Within r²SCAN-L, Li₄OBr₂ [I4/mmm] (+2% biaxial strain in the (110) plane, other dimensions held) is found to have a mean in-plane stress, positive in tension of 1.637 GPa.

Ba3Sr5Ti8O24 [P4/mmm] (+3% biaxial strain in the (110) plane) was studied in DFT (r2SCAN), where its mean in-plane stress, positive in tension equals 9.658 GPa.

PdSn₄ intermetallic [Ccce] (+3% biaxial strain in the (001) plane) was studied in DFT (r2SCAN), where its mean in-plane stress, positive in tension equals 2.005 GPa.

the barium chromium oxide Ba₃Cr₂O₈ [R3̄m] (+2.25% biaxial strain in the (10-10) plane) was studied in DFT (r2SCAN), where its mean in-plane stress, positive in tension equals 2.478 GPa.